1. perovskite SrTaNO₂ (I4/mcm), biaxial ε∥ = +1.5%, (100) plane: PET-OMat-S (machine-learned potential) strain energy 7.227 meV/atom, average in-plane normal stress (+ tensile, − compressive) 5.619 GPa
2. Cd₂ZnS₃ (Imm2): PET-OMAD-S+D3(BJ) (machine-learned potential) G_VRH 20.70 GPa, modulus of elasticity (Hill average) 56.49 GPa, νH 0.365, longitudinal wave speed cL in a polycrystal 4.481 km/s, transverse wave speed cT in a polycrystalline solid 2.068 km/s, θD from elastic constants 247.2 K